Computed values

Calculations on Zn5MgSTe5 (P3m1, no. 156) with rev-vdW-DF2 yield a m_h* (harmonic average over directions) of 0.246 mₑ.

Calculations on MoZrN2 (R-3m, no. 166) with PET-OMat-S (machine-learned potential) yield a lowest Γ-point phonon frequency excluding acoustic modes (imaginary reported as negative) of 97.51 cm⁻¹.

Calculations on BiKO2 (R-3m, no. 166) (cell parameters taken from RbBiO2) with r2SCAN+SOC yield an electron effective mass of 0.37 mₑ.

Calculations on Mg2CdCo3O6 (P3m1) with GGA-PBE yield a net magnetization of 0.75 μB/atom.